HZO (space group Pc), interstitial N atom, M_tot = 1 μ_B at q = 0, M_tot = 0 μ_B at q = -1; DD-r²SCAN (remark: the host also self-traps holes; such values missed their lab check); vertical emission energy if radiative (hole capture at charge -1) 1.25 eV; vertical photoionization energy (hole release from charge 0) 4.80 eV
hafnia (space group Pca2_1), Sr atom occupying a Hf lattice site, total magnetic moment 2 μB for q = +2 and 1 μB for q = +1, metastable configuration at q = +1; HSE06 (remark: the same atoms are lower as another defect; such energies were too low in their lab check); vertical emission energy if radiative (electron capture at charge +2) 4.04 eV; vertical photoionization energy (hole release from charge +2) 2.05 eV
beta-Ga2O3 (space group C2/m), F on O's site next to a vacancy of Ga, on the Ga site with 4 O neighbours at a mean 1.84 Å and the O site with 3 Ga neighbours at a mean 1.91 Å, net spin 1 μB at charge -1 and 0 μB at charge -2, in a metastable form at charge -2; DD-r²SCAN (remark: the host also self-traps holes; such values missed their lab check); vertical emission energy if radiative (hole capture at charge -2) 1.74 eV; vertical photoionization energy (hole release from charge -1) 4.46 eV
4H-silicon carbide (space group P6_3mc), B atom occupying a C lattice site neighboring a Mg atom occupying a Si lattice site, carbon and silicon sites both quasi-cubic, net magnetic moments of 0 and 1 μB for charge states -1 and -2 respectively, charge state -1 in a metastable configuration; r2SCAN (remark: such energies were too low in their lab check); vertical emission energy if radiative (electron capture at charge -1) 0.83 eV; vertical photoionization energy (electron release from charge -2) 1.55 eV; vertical emission energy if radiative (hole capture at charge -2) 1.06 eV; vertical photoionization energy (hole release from charge -1) 1.78 eV